Simulation summary

With r²SCAN, we obtain for Pb4CdF10 [R-3m] a volume of 16.4 Å³ per atom. Calculations on intermetallic Ta6WRh [I4/mmm, no. 139] with r²SCAN yield a states at Fermi level with spin-orbit coupling of 0.57 per eV per atom and a cohesive energy with spin-orbit coupling of 7.44 eV/atom. With r²SCAN+rVV10, we obtain for sodium silver chloride (NaAg3Cl6) [Cmmm, no. 65] an interband ε2 (3 eV) of 0.99 and an interband ε2 (5 eV) of 1.3. With r²SCAN, we obtain for intermetallic Zr5Zn [Cmmm, no. 65] a nearest neighbours (Zr–Zn) of 3.07 Å and a nearest neighbours (Zr–Zr) of 3.09 Å. Calculations on scandium indium sulfide (Sc3InS) [Pnma, no. 62] with r²SCAN yield a log moment slope with log volume of 0.52 and a hydrostatic bulk modulus of 79.1 GPa. Calculations on Ba2CuWO6 [C2/m] with r²SCAN yield a bulk modulus of 109 GPa. Calculations on Cs3Sr2NpO6 [C2/m] with r²SCAN yield a theoretical least direct gap of 1.11 eV and a theoretical band gap with spin-orbit coupling of 1.00 eV. Calculations on Ba4SbPCl2 [P2/m, no. 10] with r²SCAN+rVV10 shifted to the HSE06 gap yield a theoretical onset above band gap of 0.09 eV, an onset of direct absorption at 10 per μm of 2.12 eV, a direct absorption at 589 nm of 9.9 per μm and an efficiency of an ideal solar cell 0.5 μm thick by direct absorption of 30.0 %. Calculations on intermetallic HfCu2 [I4/mmm, no. 139] with r²SCAN yield a field gradient Vzz (Hf) of 10.7 ×10²¹ V/m², a field gradient's asymmetry (Hf) of 0.00, a quadrupole coupling size (Hf) of 874 MHz, a highest NQR line (Hf) of 187 MHz, a field gradient Vzz (Cu) of 2.93 ×10²¹ V/m² and a field gradient's asymmetry (Cu) of 0.00. With r²SCAN+U, we obtain for CeMo2SbO9 [C2/c] an electron density of states mass of 3.1 m_e, an effective density of conduction states at 300 K of 1.4e+20 per cm³, a distance to the next conduction band of its spin of 0.00 eV, a distance to the conduction bottom of the other spin of 0.05 eV, a hole density of states mass of 17 m_e and an effective density of valence states at 300 K of 1.7e+21 per cm³. Calculations on Nb4InB2As [P-6m2, no. 187] with r²SCAN yield an interband ε2 (3 eV) of 16 and an interband ε2 (5 eV) of 14. Calculations on YMgGa4 [P-6m2] with r²SCAN yield a width of hyperbolic range of 0.07 eV and a mean interband ε2 from 800 to 2500 nm of 63. With r²SCAN shifted to the HSE06 gap, we obtain for sodium calcium plutonium oxide (NaCa2PuO6) [P2_1/c, no. 14] a refractive index at 589 nm (at 10° from c) of 2.13, a refractive index at 589 nm (along b) of 2.14 and a refractive index at 589 nm (nearly perpendicular to the bc plane) of 2.18. With r²SCAN, we obtain for lanthanum nickel silicide (La2Ni5Si4) [Fmmm, no. 69] an interband ε2 (3 eV) of 9.5 and an interband ε2 (5 eV) of 10. Calculations on intermetallic Ca2NiRh3Ga4 [P-4m2, no. 115] with r²SCAN yield a width of hyperbolic range of 0.00 eV and a mean interband ε2 from 800 to 2500 nm of 50. With r²SCAN, we obtain for ordered Mg2.5Zn0.5In [I4/mmm, no. 139] a mean Bader basin volume (Mg) of 11.1 Å³, a mean Bader basin volume (Zn) of 44.7 Å³ and a mean Bader basin volume (In) of 35.3 Å³. Calculations on NH4CdPO4·H2O [Pnma, no. 62] with r²SCAN+rVV10 yield an electron effective mass of 0.51 electron masses. With r²SCAN+U, we obtain for ZrVO4 [P2/c] a largest spin moment within a sphere of 0.77 μB. With r²SCAN, we obtain for TiVN2 [P4/mmm] a colour CIELAB (L*) of 82, a colour CIELAB (a*) of 0.00, a colour CIELAB (b*) of 19 and a colour CIELAB (C*) of 19. Calculations on CuPtSbS3 [P212121] with r²SCAN yield a formation energy of -0.43 eV per atom. With r²SCAN, we obtain for sodium manganese sulfide (Na5MnS4) [Pmmn, no. 59] an energy above hull of 53 meV/atom, a cohesive energy of 3.21 eV/atom and a density of 2.04 g/cm³. Calculations on intermetallic Y2MgNi2 [P4/mbm, no. 127] with r²SCAN yield a mean Bader basin volume (Y) of 17.0 Å³, a mean Bader basin volume (Mg) of 12.7 Å³ and a mean Bader basin volume (Ni) of 27.1 Å³. Calculations on Li2PbNpS4 [P2/m] with r²SCAN shifted to the HSE06 gap yield a theoretical onset above band gap of 0.34 eV, an onset of direct absorption at 10 per μm of 3.10 eV, a direct absorption at 589 nm of 2.7 per μm and an efficiency of an ideal solar cell 0.5 μm thick by direct absorption of 20.5 %. Calculations on C11H9N5O6 [P-1, no. 2] with r²SCAN+rVV10 yield a nearest neighbours (H–N) of 1.01 Å, a nearest neighbours (C–H) of 1.08 Å, a nearest neighbours (O–N) of 1.22 Å, a nearest neighbours (C–O) of 1.25 Å, a nearest neighbours (C–N) of 1.31 Å and a nearest neighbours (C–C) of 1.37 Å.